DFT results

Q: What does r2SCAN ΔSCF on r2SCAN+rVV10 geometries give for a surface Hf atom (bonded to 6 O, and to F of the adsorbate; 1.0 Å below the adsorbate-free surface's top heavy atom; Hf-O 2.00 to 2.36 Å, Hf-adsorbate F 1.97 Å) beside reacted NF3 (split into NO (with O from the slab, on O) and 3 × F (on Hf)) on hydroxylated m-HfO2(001) at a bridging OH coverage of 7.6 nm⁻² (surface concentration Γ = 0.95 nm⁻²) (remark: its lab check passed, but had no case like this; its calibration, in a metal, may not carry over; other products may be lower; less sure for a transition metal in a compound)?
A: The core-level Hf 4f7/2 binding energy (from the vacuum level of the adsorbate-free surface, calibrated to one measured line) is 21.28 eV.

Q: What does PBEsol on HSE06 geometries give for Sr on Zr's site in monoclinic ZrO2 in P21/c (charge -1, spin 1/2, about C1 symmetry, nucleus: Zr with 7 O at 2.03 to 2.32 Å, 3.92 Å from the atom with the most spin) (remark: this charge is never the stable one; the sign means little, as η is near 1)?
A: The quadrupole coupling eQVzz/h of ⁹¹Zr is -21.5 MHz.